First-principles data

Within DFT (r2SCAN), NbW$_{2}$TiSi$_{4}$ (Pmm2, #25) is found to have a maximum distance from W to its first-shell neighbors of 3.120 Å.

MgZnW2O8 (P2) (+1% biaxial strain in the (001) plane) was studied in DFT (PBE), where its maximum distance from W to its first-shell neighbors equals 2.167 Å and its lattice strain Δd/d$_{0}$ of the (001) planes equals -0.714 %.

Mo$_{2}$W (C2/m, #12) (+2% biaxial strain in the (001) plane) was studied in DFT (PBEsol), where its maximum distance from W to its first-shell neighbors equals 2.776 Å and its lattice strain Δd/d$_{0}$ of the (001) planes equals -1.685 %.

Within rVV10, ordered W$_{0.25}$Mo$_{0.75}$Te$_{2}$ (Imm2, #44) (+1.5% uniaxial strain along [001]) is found to have a maximum distance from W to its first-shell neighbors of 2.776 Å and an average strain perpendicular to the loading direction of -0.363 %.

SnWO5 (Pmn21) (+2.4% uniaxial strain along [001]) was studied in DFT (PBE), where its maximum distance from W to its first-shell neighbors equals 2.129 Å and its average strain perpendicular to the loading direction equals -0.633 %.

ordered W$_{0.25}$Mo$_{0.75}$Se$_{2}$ (Imm2, #44) (-0.8% biaxial strain in the (010) plane) was studied in PBE+D3(BJ), where its maximum distance from W to its first-shell neighbors equals 2.530 Å and its lattice strain Δd/d$_{0}$ of the (010) planes equals 0.334 %.

WMo (Cmmm) (-1% biaxial strain in the (100) plane) was studied in DFT (PBEsol), where its maximum distance from W to its first-shell neighbors equals 2.714 Å and its lattice strain Δd/d$_{0}$ of the (100) planes equals 0.742 %.

Within DFT (PBEsol), ordered W$_{0.75}$Mo$_{0.25}$O$_{3}$ (Pmm2, #25) is found to have a maximum distance from W to its first-shell neighbors of 1.896 Å.

WCoP (Pnma, #62) (at 6 GPa) was studied in DFT (PBE), where its maximum distance from W to its first-shell neighbors equals 3.073 Å and its relative volume variation equals -2.078 %.

Within DFT (PBEsol), WTa (Cmmm, #65) (+1.5% uniaxial strain along [100]) is found to have a maximum distance from W to its first-shell neighbors of 2.795 Å and an average strain perpendicular to the loading direction of -0.506 %.

tungsten titanium molybdenum selenide (W2TiMoSe8) (Pmm2, orthorhombic) (P = 1 GPa) was studied in r²SCAN+D3(BJ), where its maximum distance from W to its first-shell neighbors equals 2.531 Å and its relative volume variation equals -2.135 %.

W$_{3}$GeSi$_{5}$ (Cm, #8) (+1.5% uniaxial strain along [010]) was studied in DFT (r2SCAN), where its maximum distance from W to its first-shell neighbors equals 2.680 Å and its average strain perpendicular to the loading direction equals -0.192 %.